Computed values

Within DFT (r2SCAN), Gd3BiO4Cl4 (space group Amm2) is found to have a Vzz at the Bi nucleus of -21.2 ×10²¹ V/m², a quadrupole asymmetry parameter for bismuth of 0.30, an absolute value of the nuclear quadrupole coupling constant of bismuth of 216 MHz and a highest pure quadrupole resonance frequency of bismuth of 35.7 MHz. the Mg-Pd-Sn compound Mg₄Pd₁₅Sn (space group P4/mmm, tetragonal) was studied in DFT (r2SCAN), where its Vzz at the Sn nucleus equals -0.73 ×10²¹ V/m² and its quadrupole asymmetry parameter for tin equals 0.00. Sc₃AlO₆ (scandium aluminum oxide) (space group Cmc2₁, orthorhombic) was studied in DFT (r2SCAN), where its Vzz at the Al nucleus equals -1.79 ×10²¹ V/m², its quadrupole asymmetry parameter for aluminum equals 0.34, its absolute value of the nuclear quadrupole coupling constant of aluminum equals 6.34 MHz and its highest pure quadrupole resonance frequency of aluminum equals 1.86 MHz. Within DFT (r2SCAN), ordered Mg₃.₅Zn₀.₅Pd (space group P3m1, trigonal) is found to have a Vzz at the Zn nucleus of 3.16 ×10²¹ V/m², a quadrupole asymmetry parameter for zinc of 0.00, an absolute value of the nuclear quadrupole coupling constant of zinc of 9.32 MHz and a highest pure quadrupole resonance frequency of zinc of 2.79 MHz. CaY₂InN (calcium yttrium indium nitride) (space group P4/mmm, tetragonal) was studied in DFT (r2SCAN), where its Vzz at the In nucleus equals 2.67 ×10²¹ V/m², its quadrupole asymmetry parameter for indium equals 0.00, its absolute value of the nuclear quadrupole coupling constant of indium equals 49.9 MHz, its highest pure quadrupole resonance frequency of indium equals 8.31 MHz, its Vzz at the N nucleus equals 0.31 ×10²¹ V/m² and its quadrupole asymmetry parameter for nitrogen equals 0.00. Within r²SCAN+U, ScInMo₂O₈ (scandium indium molybdenum oxide) (space group P3̄m1, trigonal) is found to have a Vzz at the Sc nucleus of -0.91 ×10²¹ V/m², a quadrupole asymmetry parameter for scandium of 0.00, an absolute value of the nuclear quadrupole coupling constant of scandium of 4.86 MHz, a highest pure quadrupole resonance frequency of scandium of 1.04 MHz, a Vzz at the In nucleus of -4.77 ×10²¹ V/m² and a quadrupole asymmetry parameter for indium of 0.00. Within r²SCAN+U, CuSeO₄ (space group C222₁, orthorhombic) is found to have a Vzz at the Cu nucleus of -19.7 ×10²¹ V/m², a quadrupole asymmetry parameter for copper of 0.10, an absolute value of the nuclear quadrupole coupling constant of copper of 105 MHz, a highest pure quadrupole resonance frequency of copper of 52.4 MHz, a Vzz at the Se nucleus of -1.25 ×10²¹ V/m² and a quadrupole asymmetry parameter for selenium of 0.04. the Sc-Ru-Pt compound Sc₂RuPt (space group P4/mmm, tetragonal) was studied in DFT (r2SCAN), where its Vzz at the Sc nucleus equals 1.24 ×10²¹ V/m², its quadrupole asymmetry parameter for scandium equals 0.00, its absolute value of the nuclear quadrupole coupling constant of scandium equals 6.58 MHz, its highest pure quadrupole resonance frequency of scandium equals 1.41 MHz, its Vzz at the Ru nucleus equals 2.55 ×10²¹ V/m² and its quadrupole asymmetry parameter for ruthenium equals 0.00. the Sc-Ru-In compound Sc₄Ru₅In (space group P4/mmm, tetragonal) was studied in DFT (r2SCAN), where its Vzz at the In nucleus equals -3.52 ×10²¹ V/m², its quadrupole asymmetry parameter for indium equals 0.00, its absolute value of the nuclear quadrupole coupling constant of indium equals 65.6 MHz and its highest pure quadrupole resonance frequency of indium equals 10.9 MHz. Within r²SCAN+U, MnWF₆ (manganese tungsten fluoride) (space group R3̄, rhombohedral) is found to have a Vzz at the F nucleus of 10.2 ×10²¹ V/m² and a quadrupole asymmetry parameter for fluorine of 0.18. Within DFT (r2SCAN), Rb2SbF5 (space group Cmcm) is found to have a Vzz at the Sb nucleus of -30.8 ×10²¹ V/m², a quadrupole asymmetry parameter for antimony of 0.08, an absolute value of the nuclear quadrupole coupling constant of antimony of 404 MHz and a highest pure quadrupole resonance frequency of antimony of 121 MHz. Within r²SCAN+rVV10, C13H8BrI2NO (space group P-1) is found to have a Vzz at the O nucleus of 13.2 ×10²¹ V/m², a quadrupole asymmetry parameter for oxygen of 0.32, an absolute value of the nuclear quadrupole coupling constant of oxygen of 8.15 MHz, a highest pure quadrupole resonance frequency of oxygen of 2.40 MHz, a Vzz at the N nucleus of -7.73 ×10²¹ V/m² and a quadrupole asymmetry parameter for nitrogen of 0.01. EuAg2GeSe4 (space group I222) was studied in r²SCAN+rVV10, where its Vzz at the Ge nucleus equals 1.64 ×10²¹ V/m², its quadrupole asymmetry parameter for germanium equals 0.19, its absolute value of the nuclear quadrupole coupling constant of germanium equals 7.78 MHz, its highest pure quadrupole resonance frequency of germanium equals 1.29 MHz, its Vzz at the Se nucleus equals 28.4 ×10²¹ V/m² and its quadrupole asymmetry parameter for selenium equals 0.55. the Sc-Ru-Zn compound Sc₃Ru₂Zn (space group P4/mmm, tetragonal) was studied in DFT (r2SCAN), where its Vzz at the Ru nucleus equals 2.68 ×10²¹ V/m², its quadrupole asymmetry parameter for ruthenium equals 0.00, its absolute value of the nuclear quadrupole coupling constant of ruthenium equals 29.8 MHz, its highest pure quadrupole resonance frequency of ruthenium equals 8.94 MHz, its Vzz at the Zn nucleus equals -1.87 ×10²¹ V/m² and its quadrupole asymmetry parameter for zinc equals 0.00. Tl₂MnZr₂Se₆ (thallium manganese zirconium selenide) (space group C2/m, monoclinic) was studied in r²SCAN+rVV10, where its Vzz at the Zr nucleus equals -1.41 ×10²¹ V/m², its quadrupole asymmetry parameter for zirconium equals 0.32, its absolute value of the nuclear quadrupole coupling constant of zirconium equals 6.00 MHz and its highest pure quadrupole resonance frequency of zirconium equals 1.77 MHz. Within DFT (r2SCAN), Na₂GeOsO₆ (space group P1, triclinic) is found to have a Vzz at the Ge nucleus of -7.61 ×10²¹ V/m², a quadrupole asymmetry parameter for germanium of 0.34, an absolute value of the nuclear quadrupole coupling constant of germanium of 36.1 MHz and a highest pure quadrupole resonance frequency of germanium of 5.95 MHz. C₁₇H₁₂Cl₂FeO (space group P1̄, triclinic) was studied in r²SCAN+rVV10, where its Vzz at the Fe nucleus equals 11.0 ×10²¹ V/m², its quadrupole asymmetry parameter for iron equals 0.25, its Vzz at the O nucleus equals -17.8 ×10²¹ V/m², its quadrupole asymmetry parameter for oxygen equals 0.17, its absolute value of the nuclear quadrupole coupling constant of oxygen equals 11.0 MHz and its highest pure quadrupole resonance frequency of oxygen equals 3.28 MHz. CoGeRuO6 (space group P-31c) was studied in r²SCAN+U, where its Vzz at the Co nucleus equals 9.38 ×10²¹ V/m², its quadrupole asymmetry parameter for cobalt equals 0.00, its absolute value of the nuclear quadrupole coupling constant of cobalt equals 95.3 MHz, its highest pure quadrupole resonance frequency of cobalt equals 20.4 MHz, its Vzz at the Ge nucleus equals 1.34 ×10²¹ V/m² and its quadrupole asymmetry parameter for germanium equals 0.00. Cu2TeCl6 (space group R-3) was studied in r²SCAN+rVV10, where its Vzz at the Cl nucleus equals 14.8 ×10²¹ V/m², its quadrupole asymmetry parameter for chlorine equals 0.71, its absolute value of the nuclear quadrupole coupling constant of chlorine equals 29.2 MHz and its highest pure quadrupole resonance frequency of chlorine equals 15.8 MHz. YCo₄B₄ (yttrium cobalt boride) (space group P4₂/nmc, tetragonal) was studied in DFT (r2SCAN), where its Vzz at the B nucleus equals -0.59 ×10²¹ V/m², its quadrupole asymmetry parameter for boron equals 0.31, its absolute value of the nuclear quadrupole coupling constant of boron equals 0.583 MHz and its highest pure quadrupole resonance frequency of boron equals 0.296 MHz. Yb₂Cu(SO₄)₂(TeO₃)₂ (space group P1̄, triclinic) was studied in r²SCAN+U, where its Vzz at the S nucleus equals -1.60 ×10²¹ V/m², its quadrupole asymmetry parameter for sulfur equals 0.21, its absolute value of the nuclear quadrupole coupling constant of sulfur equals 2.69 MHz and its highest pure quadrupole resonance frequency of sulfur equals 1.36 MHz. Within r²SCAN+rVV10, C₄H₁₄N₂O₁₆Se₆Zn₂ (space group P1̄, triclinic) is found to have a Vzz at the N nucleus of -2.32 ×10²¹ V/m², a quadrupole asymmetry parameter for nitrogen of 0.84, an absolute value of the nuclear quadrupole coupling constant of nitrogen of 1.14 MHz, a highest pure quadrupole resonance frequency of nitrogen of 1.10 MHz, a Vzz at the Zn nucleus of 1.88 ×10²¹ V/m² and a quadrupole asymmetry parameter for zinc of 0.50. CaYNi2Al4 (space group Amm2) was studied in DFT (r2SCAN), where its Vzz at the Ca nucleus equals -2.83 ×10²¹ V/m², its quadrupole asymmetry parameter for calcium equals 0.62, its absolute value of the nuclear quadrupole coupling constant of calcium equals 2.79 MHz, its highest pure quadrupole resonance frequency of calcium equals 0.573 MHz, its Vzz at the Y nucleus equals -8.49 ×10²¹ V/m² and its quadrupole asymmetry parameter for yttrium equals 0.93. Ni4CuZn (space group Cmmm) was studied in DFT (r2SCAN), where its Vzz at the Cu nucleus equals -1.96 ×10²¹ V/m², its quadrupole asymmetry parameter for copper equals 0.09, its absolute value of the nuclear quadrupole coupling constant of copper equals 10.4 MHz, its highest pure quadrupole resonance frequency of copper equals 5.23 MHz, its Vzz at the Zn nucleus equals -0.85 ×10²¹ V/m² and its quadrupole asymmetry parameter for zinc equals 0.26. La₂YHfAs₄ (lanthanum yttrium hafnium arsenide) (space group P2/m, monoclinic) was studied in r²SCAN+rVV10, where its Vzz at the Y nucleus equals 0.85 ×10²¹ V/m², its quadrupole asymmetry parameter for yttrium equals 0.74, its Vzz at the Hf nucleus equals -3.36 ×10²¹ V/m², its quadrupole asymmetry parameter for hafnium equals 0.68, its absolute value of the nuclear quadrupole coupling constant of hafnium equals 274 MHz and its highest pure quadrupole resonance frequency of hafnium equals 55.9 MHz. Within DFT (r2SCAN), SrYAg (space group I4mm) is found to have a Vzz at the Ag nucleus of -0.61 ×10²¹ V/m² and a quadrupole asymmetry parameter for silver of 0.00. Within DFT (r2SCAN), CsHf₂(PO₄)₃ (space group R3̄c, rhombohedral) is found to have a Vzz at the Cs nucleus of -11.6 ×10²¹ V/m², a quadrupole asymmetry parameter for cesium of 0.00, an absolute value of the nuclear quadrupole coupling constant of cesium of 0.965 MHz, a highest pure quadrupole resonance frequency of cesium of 0.207 MHz, a Vzz at the Hf nucleus of -7.71 ×10²¹ V/m² and a quadrupole asymmetry parameter for hafnium of 0.00. Within r²SCAN+rVV10, Cs₃AgCa₂Cl₉ (cesium silver calcium chloride) (space group P3̄m1, trigonal) is found to have a Vzz at the Ag nucleus of 0.28 ×10²¹ V/m², a quadrupole asymmetry parameter for silver of 0.00, a Vzz at the Ca nucleus of -0.35 ×10²¹ V/m², a quadrupole asymmetry parameter for calcium of 0.00, an absolute value of the nuclear quadrupole coupling constant of calcium of 0.347 MHz and a highest pure quadrupole resonance frequency of calcium of 0.074 MHz. Within DFT (r2SCAN), scrutinyite-type SnO₂ is found to have a Vzz at the Sn nucleus of -2.74 ×10²¹ V/m², a quadrupole asymmetry parameter for tin of 0.66, a Vzz at the O nucleus of -10.3 ×10²¹ V/m², a quadrupole asymmetry parameter for oxygen of 0.41, an absolute value of the nuclear quadrupole coupling constant of oxygen of 6.39 MHz and a highest pure quadrupole resonance frequency of oxygen of 1.86 MHz. Within r²SCAN+rVV10, Ni₂PtTe₆ (nickel platinum telluride) (space group C2/m, monoclinic) is found to have a Vzz at the Ni nucleus of -0.64 ×10²¹ V/m², a quadrupole asymmetry parameter for nickel of 0.92, an absolute value of the nuclear quadrupole coupling constant of nickel of 2.50 MHz and a highest pure quadrupole resonance frequency of nickel of 1.42 MHz. Within DFT (r2SCAN), DyMnGe (dysprosium manganese germanide) (space group Pnma, orthorhombic) is found to have a Vzz at the Mn nucleus of 1.57 ×10²¹ V/m², a quadrupole asymmetry parameter for manganese of 0.74, an absolute value of the nuclear quadrupole coupling constant of manganese of 12.5 MHz, a highest pure quadrupole resonance frequency of manganese of 3.46 MHz, a Vzz at the Ge nucleus of 5.28 ×10²¹ V/m² and a quadrupole asymmetry parameter for germanium of 0.22. La₄CN (space group P2/m, monoclinic) was studied in r²SCAN+rVV10, where its Vzz at the C nucleus equals 0.26 ×10²¹ V/m², its quadrupole asymmetry parameter for carbon equals 0.13, its Vzz at the N nucleus equals -0.40 ×10²¹ V/m², its quadrupole asymmetry parameter for nitrogen equals 0.51, its absolute value of the nuclear quadrupole coupling constant of nitrogen equals 0.199 MHz and its highest pure quadrupole resonance frequency of nitrogen equals 0.175 MHz.